Formula; Space group; System; Functional; Result
RbNdS2; R-3m, No. 166; -; r2SCAN; maximum site-projected spin moment 2.694 μB
Ti2TaB6; P-31m; neutral B vacancy, 27-atom cell; PBEsol+DMFT; "max. long-lived d moment (PM state) 0.044 μB; max. d-shell μ_inst 1.555 μB"
Zr3MoRu2Si3; Cm, No. 8; -; r2SCAN+SOC; mean density of states in a window of roughly ±0.4 eV centred on EF 0.342 states/eV per atom
HgZn4S4Te; Cm; -; Stillinger-Weber (force field); mean atomic volume 22.4 Å^3/atom